{"formula": "anti-Ruddlesden-Popper Ca4Sb2O", "xc": "r2SCAN with spin-orbit coupling", "CBM k-linear spin-splitting strength (r2SCAN+SOC) [eV Å]": 0.00, "proportion of Rashba-type spin texture at the CB edge calculated with r²SCAN [%]": 0.00, "valence-band-edge valley splitting calculated with r²SCAN [meV]": 0.000}